Calculated properties

[BLYP] ilmenite-type MgGeO3 [#148], 8 GPa: electron effective mass m* = 0.36 m₀